Computed values

zincblende InP, gallium at the phosphorus position, charge -1, spin 1/2, about C1 symmetry, nucleus: P with 4 In at 2.55 to 2.62 Å, 4.09 Å from the atom with the most spin | DD-PBE0 on HSE06 geometries (remark: the isotropic part lacks core polarization) | isotropic hfcc a(³¹P) 72.2 MHz | b(³¹P) (A∥ = a + 2b) 18.2 MHz
zinc-blende GaP (F-43m), N on P's site next to O on P's site, charge 0, spin 1/2, about Cs symmetry, nucleus: P with 4 Ga at 2.35 to 2.38 Å, 5.51 Å from the atom with the most spin | PBEsol on HSE06 geometries (remark: the isotropic part lacks core polarization; in a test radical the isotropic part was over 25% off the all-electron value) | isotropic hfcc a(³¹P) 47.5 MHz | b(³¹P) (A∥ = a + 2b) 4.20 MHz